First-principles data

Formula, Space group, Case, Functional, Result
ordered Sc0.75In0.25N, No. 99, -, DFT-r2SCAN, mean atomic volume 14.3 Å³ per atom
Zn2GaMoN4, Pmn21, (100) surface, DFT-r2SCAN, IP 5.59 eV